Computed values

SiC4 (space group R3m), -1% biaxial strain in the (0001) plane | r²SCAN | calculated energy gap 0.8 eV
CSi7 (space group R3m) | r2SCAN+SOC (remark: doubtful: it includes the strain energy of another functional's geometry) | E_f 0.2 eV per atom
NaFeO2 (sodium iron oxide) (space group R-3m), ε_[0001] = -0.8%, uniaxial | LDA | magnetic moment per atom 0.2 μ_B/atom
Si2CGe (space group Cm) | GGA-PBEsol | density of electronic states g(E) within roughly 0.4 eV on either side of the Fermi level 0.186 states/eV per atom
intermetallic Pd7Al2Ga2 (space group P-6m2) | GGA-PBE | volume 16 Å³/atom
intermetallic Y5Pt2Bi (space group I4/mcm), using the Y5Ni2Bi cell parameters | GGA-PBEsol (remark: doubtful: the average over energy may be far from the value at the Fermi level itself, and can even change the other way) | density of electronic states g(E) within roughly 0.4 eV on either side of the Fermi level 0.905 states/eV per atom
intermetallic Fe5Co4Pt2Ni3 (space group P4mm), ε_[001] = +1.5%, uniaxial | SevenNet-l3i5 (machine-learned potential) (remark: doubtful: it relaxed to a cell whose proportions differ from the given one's by over 8%) | E(ε) − E(0) 0.478 meV/atom | uniaxial tensile stress (negative in compression) 0.921 GPa
SnSi2Ge3 (space group I-4m2), ε_biax = +3% in the (001) plane | r²SCAN (remark: doubtful) | E(ε) − E(0) 16.79 meV/atom